formula & symmetry & functional & result \\
\hline
SrMnAsF & P4/nmm & r²SCAN & F 2p orbital occupancy per atom 5.8; occupied F 2p band center relative to the valence band maximum -6.16 eV \\
Gd$_{4}$ZrO$_{4}$Se$_{4}$ & C2/m & r²SCAN & valence-band separation E$_{v1}$ − E$_{v2}$ within the VBM spin channel 0.00 eV \\
Tl$_{2}$TiF$_{6}$ & P-3m1 & r²SCAN & m$_{h}$* (ab plane) 1.6 m_0; c-axis hole effective mass 2.9 m_0 \\
RbCoTc$_{2}$O$_{8}$ & P-3 & r2SCAN+U & total magnetic moment per atom 0.2 Bohr magnetons per atom \\
K3TlCl6 & P21/c & r2SCAN+rVV10 & effective mass of holes at 3° to the ab-plane normal 6.3 m_0; effective hole mass at right angles to that direction 32 m_0 \\
Ca$_{2}$NiSn$_{3}$ & Cm & r²SCAN & Ni-site V$_{zz}$ 0.50 ×10²¹ V/m²; asymmetry parameter of the electric field gradient at Ni 0.60; magnitude of C$_{Q}$(Ni) 1.96 MHz; highest Ni NQR frequency 1.04 MHz \\
Ca$_{2}$MgPd$_{3}$Sb$_{4}$ & P-4m2 & r²SCAN & calculated band gap 0.0 eV \\
HfFe$_{4}$B$_{2}$ & P4$_{2}$/mnm & r²SCAN & lightness in the CIE L*a*b* color space 79; redness (a*) 0.00; colour coordinate b* 5; CIELAB chroma C* 5 \\